Simulation summary

Compound  Space group  Case  Functional  Relative energy E_rel vs. the R-3m (form 1) polymorph [meV per atom]
PbBr2 (lead bromide)  No. 166  R-3m configuration 2 prior to optimization  rVV10  -0.810
C (carbon)  No. 166  R-3m configuration 2 prior to optimization  GFN1-xTB (tight binding)  3.25